Calculated properties

## baddeleyite-type hafnium oxide, F incorporated on the O sublattice paired with Ti incorporated on the Hf sublattice, charge -1, spin 1, on the O site with 3 Hf at a mean 2.08 Å, about C1 symmetry, nucleus: O with 2 Hf at 1.98 to 2.06 Å and 1 Ti at 2.13 Å, 2.13 Å from the atom with the most spin
DFT-HSE06 results
remark: the sign means little, as η is near 1
¹⁷O quadrupolar coupling constant CQ: 0.40 MHz
ηQ: 0.90

## ordered Hf₀.₅Zr₀.₅O₂ [Pc, monoclinic], Y incorporated on the Zr sublattice paired with an O vacancy defect, polar orthorhombic phase, Hf and Zr in alternate (001) planes, charge +2, spin 1/2, on the O site with 1 Hf and 2 Zr at a mean 2.11 Å, about C1 symmetry, nucleus: O with 1 Zr at 2.13 Å, 2 Hf at 2.18 Å and 1 Y at 2.79 Å, 2.62 Å from the atom with the most spin
r2SCAN on HSE06 geometries results
¹⁷O quadrupolar coupling constant CQ: -1.59 MHz
net spin within the atom's Voronoi cell: 0.042 electrons

## hafnium silicate [I4₁/amd, tetragonal], Y incorporated on the Hf sublattice paired with a H interstitial defect, charge -1, spin 1/2, about C1 symmetry, nucleus: O with 1 Si at 1.65 Å and 2 Hf at 2.13 to 2.20 Å, 2.11 Å from the atom with the most spin
r2SCAN on HSE06 geometries results
remark: this charge is never the stable one; the sign means little, as η is near 1
¹⁷O quadrupolar coupling constant CQ: 2.54 MHz

## α-Al2O3 [R-3c], Ga on Al's site next to Y on Al's site, charge -1, spin 1/2, about C1 symmetry, nucleus: O with 2 Al at 1.70 to 1.78 Å and 1 Y at 2.03 Å, 2.39 Å from the atom with the most spin
r2SCAN on HSE06 geometries results
remark: this charge is never the stable one
¹⁷O quadrupolar coupling constant CQ: -2.52 MHz
net spin within the atom's Voronoi cell: 0.096 electrons